Ba2P2Se6 (P21/c) was studied in HSE06, where its a-axis lattice thermal conductivity at 300 K (BTE, HSE06) equals 0.66 W m⁻¹ K⁻¹, its lattice thermal conductivity along the b axis at 300 K from the Boltzmann transport equation with HSE06 equals 0.67 W m⁻¹ K⁻¹, its c-axis lattice thermal conductivity at 300 K from the Boltzmann transport equation with HSE06 equals 0.94 W m⁻¹ K⁻¹, its phonon MFP at 50% of cumulative κL at 300 K from the HSE06 Boltzmann transport equation equals 24.3 nm, its isotopically pure mean κL at 300 K (HSE06, BTE) equals 0.75 W m⁻¹ K⁻¹ and its proportion of heat-carrying phonon scattering due to 4-phonon interactions at 300 K (Peierls-Boltzmann equation, HSE06 hybrid functional) equals 11.9 %.
Ga4HgAs4S (R3m) was studied in HSE06, where its a-axis lattice thermal conductivity at 300 K (BTE, HSE06) equals 9.16 W m⁻¹ K⁻¹, its lattice thermal conductivity along the b axis at 300 K from the Boltzmann transport equation with HSE06 equals 9.16 W m⁻¹ K⁻¹, its c-axis lattice thermal conductivity at 300 K from the Boltzmann transport equation with HSE06 equals 1.74 W m⁻¹ K⁻¹, its phonon MFP at 50% of cumulative κL at 300 K from the HSE06 Boltzmann transport equation equals 30.6 nm, its isotopically pure mean κL at 300 K (HSE06, BTE) equals 6.78 W m⁻¹ K⁻¹ and its proportion of heat-carrying phonon scattering due to 4-phonon interactions at 300 K (Peierls-Boltzmann equation, HSE06 hybrid functional) equals 15.0 %.
Within HSE06+D3, Ge2Te3 (P-31m) (remark: without scattering by electrons) is found to have an a-axis lattice thermal conductivity at 300 K (BTE, HSE06) of 2.13 W m⁻¹ K⁻¹, a lattice thermal conductivity along the b axis at 300 K from the Boltzmann transport equation with HSE06 of 2.13 W m⁻¹ K⁻¹, a c-axis lattice thermal conductivity at 300 K from the Boltzmann transport equation with HSE06 of 1.53 W m⁻¹ K⁻¹, a κL along the highest-κL direction (BTE, HSE06, 300 K) of 2.13 W m⁻¹ K⁻¹ and an isotopically pure mean κL at 300 K (HSE06, BTE) of 1.95 W m⁻¹ K⁻¹.
Within HSE06, V3Ca5O13 (P63/m) (remark: without scattering by spins) is found to have an a-axis lattice thermal conductivity at 300 K (BTE, HSE06) of 1.85 W m⁻¹ K⁻¹, a lattice thermal conductivity along the b axis at 300 K from the Boltzmann transport equation with HSE06 of 1.85 W m⁻¹ K⁻¹, a c-axis lattice thermal conductivity at 300 K from the Boltzmann transport equation with HSE06 of 2.18 W m⁻¹ K⁻¹, an isotopically pure mean κL at 300 K (HSE06, BTE) of 1.98 W m⁻¹ K⁻¹ and a κL along the highest-κL direction (BTE, HSE06, 300 K) of 2.18 W m⁻¹ K⁻¹.
Within HSE06, SrCu2S2 (I41/amd) is found to have an a-axis lattice thermal conductivity at 300 K (BTE, HSE06) of 1.49 W m⁻¹ K⁻¹, a lattice thermal conductivity along the b axis at 300 K from the Boltzmann transport equation with HSE06 of 1.49 W m⁻¹ K⁻¹, a c-axis lattice thermal conductivity at 300 K from the Boltzmann transport equation with HSE06 of 1.49 W m⁻¹ K⁻¹, a phonon MFP at 50% of cumulative κL at 300 K from the HSE06 Boltzmann transport equation of 10.8 nm, an isotopically pure mean κL at 300 K (HSE06, BTE) of 1.50 W m⁻¹ K⁻¹ and a proportion of heat-carrying phonon scattering due to 4-phonon interactions at 300 K (Peierls-Boltzmann equation, HSE06 hybrid functional) of 23.0 %.
Within HSE06, ordered ZnSe0.5S0.5 (P-4m2) is found to have an a-axis lattice thermal conductivity at 300 K (BTE, HSE06) of 19.45 W m⁻¹ K⁻¹, a lattice thermal conductivity along the b axis at 300 K from the Boltzmann transport equation with HSE06 of 19.45 W m⁻¹ K⁻¹, a c-axis lattice thermal conductivity at 300 K from the Boltzmann transport equation with HSE06 of 16.79 W m⁻¹ K⁻¹, a phonon MFP at 50% of cumulative κL at 300 K from the HSE06 Boltzmann transport equation of 272.3 nm, an isotopically pure mean κL at 300 K (HSE06, BTE) of 19.48 W m⁻¹ K⁻¹ and a proportion of heat-carrying phonon scattering due to 4-phonon interactions at 300 K (Peierls-Boltzmann equation, HSE06 hybrid functional) of 13.0 %.
CdSe (P63mc) was studied in HSE06, where its a-axis lattice thermal conductivity at 300 K (BTE, HSE06) equals 7.61 W m⁻¹ K⁻¹, its lattice thermal conductivity along the b axis at 300 K from the Boltzmann transport equation with HSE06 equals 7.61 W m⁻¹ K⁻¹, its c-axis lattice thermal conductivity at 300 K from the Boltzmann transport equation with HSE06 equals 6.37 W m⁻¹ K⁻¹, its phonon MFP at 50% of cumulative κL at 300 K from the HSE06 Boltzmann transport equation equals 215.9 nm, its isotopically pure mean κL at 300 K (HSE06, BTE) equals 7.33 W m⁻¹ K⁻¹ and its proportion of heat-carrying phonon scattering due to 4-phonon interactions at 300 K (Peierls-Boltzmann equation, HSE06 hybrid functional) equals 30.4 %. In the lab, CdSe (hexagonal, P63mc) shows a thermal conductivity of 6.9 W/(m K) (single crystal, along c, undoped). In the lab, CdSe (hexagonal, point group 6mm, P63mc) shows a thermal conductivity of 6.2 W/(m K) (single crystal, in the basal plane, 293 K).
pyrochlore Sn2La2O7 was studied in HSE06, where its a-axis lattice thermal conductivity at 300 K (BTE, HSE06) equals 6.53 W m⁻¹ K⁻¹, its lattice thermal conductivity along the b axis at 300 K from the Boltzmann transport equation with HSE06 equals 6.53 W m⁻¹ K⁻¹, its c-axis lattice thermal conductivity at 300 K from the Boltzmann transport equation with HSE06 equals 6.53 W m⁻¹ K⁻¹, its phonon MFP at 50% of cumulative κL at 300 K from the HSE06 Boltzmann transport equation equals 114.2 nm, its isotopically pure mean κL at 300 K (HSE06, BTE) equals 6.57 W m⁻¹ K⁻¹ and its proportion of heat-carrying phonon scattering due to 4-phonon interactions at 300 K (Peierls-Boltzmann equation, HSE06 hybrid functional) equals 6.0 %.
ZnCd2Se2S (Cmc21) was studied in HSE06, where its a-axis lattice thermal conductivity at 300 K (BTE, HSE06) equals 5.89 W m⁻¹ K⁻¹, its lattice thermal conductivity along the b axis at 300 K from the Boltzmann transport equation with HSE06 equals 6.32 W m⁻¹ K⁻¹, its c-axis lattice thermal conductivity at 300 K from the Boltzmann transport equation with HSE06 equals 6.43 W m⁻¹ K⁻¹, its phonon MFP at 50% of cumulative κL at 300 K from the HSE06 Boltzmann transport equation equals 283.5 nm, its isotopically pure mean κL at 300 K (HSE06, BTE) equals 6.31 W m⁻¹ K⁻¹ and its proportion of heat-carrying phonon scattering due to 4-phonon interactions at 300 K (Peierls-Boltzmann equation, HSE06 hybrid functional) equals 17.4 %.
Within HSE06, MnAs2O6 (P-31m) (remark: without scattering by spins) is found to have an a-axis lattice thermal conductivity at 300 K (BTE, HSE06) of 17.91 W m⁻¹ K⁻¹, a lattice thermal conductivity along the b axis at 300 K from the Boltzmann transport equation with HSE06 of 17.91 W m⁻¹ K⁻¹, a c-axis lattice thermal conductivity at 300 K from the Boltzmann transport equation with HSE06 of 6.13 W m⁻¹ K⁻¹, an isotopically pure mean κL at 300 K (HSE06, BTE) of 14.01 W m⁻¹ K⁻¹ and a κL along the highest-κL direction (BTE, HSE06, 300 K) of 17.91 W m⁻¹ K⁻¹.
NaGeBO4 (I-4) was studied in HSE06, where its a-axis lattice thermal conductivity at 300 K (BTE, HSE06) equals 10.34 W m⁻¹ K⁻¹, its lattice thermal conductivity along the b axis at 300 K from the Boltzmann transport equation with HSE06 equals 10.34 W m⁻¹ K⁻¹, its c-axis lattice thermal conductivity at 300 K from the Boltzmann transport equation with HSE06 equals 7.21 W m⁻¹ K⁻¹, its phonon MFP at 50% of cumulative κL at 300 K from the HSE06 Boltzmann transport equation equals 30.2 nm, its isotopically pure mean κL at 300 K (HSE06, BTE) equals 9.36 W m⁻¹ K⁻¹ and its proportion of heat-carrying phonon scattering due to 4-phonon interactions at 300 K (Peierls-Boltzmann equation, HSE06 hybrid functional) equals 19.3 %.
Within HSE06, SnZrO4 (Cmmm) is found to have an a-axis lattice thermal conductivity at 300 K (BTE, HSE06) of 24.84 W m⁻¹ K⁻¹, a lattice thermal conductivity along the b axis at 300 K from the Boltzmann transport equation with HSE06 of 26.22 W m⁻¹ K⁻¹, a c-axis lattice thermal conductivity at 300 K from the Boltzmann transport equation with HSE06 of 40.30 W m⁻¹ K⁻¹, a phonon MFP at 50% of cumulative κL at 300 K from the HSE06 Boltzmann transport equation of 63.8 nm, an isotopically pure mean κL at 300 K (HSE06, BTE) of 31.34 W m⁻¹ K⁻¹ and a proportion of heat-carrying phonon scattering due to 4-phonon interactions at 300 K (Peierls-Boltzmann equation, HSE06 hybrid functional) of 3.4 %.